First-principles data

Calculations on the gas-phase reaction BCl2(OH) → BCl(OH) + Cl with a collision-limit estimate on PBE0-D3(BJ) (remark: not checked against measurements) yield a log10 of the upper limit to the high-pressure-limit rate constant (s⁻¹) at 200 °C of -37.5, a log10 of the upper limit to the high-pressure-limit rate constant (s⁻¹) at 300 °C of -28.0 and a log10 of the upper limit to the high-pressure-limit rate constant (s⁻¹) at 400 °C of -21.4.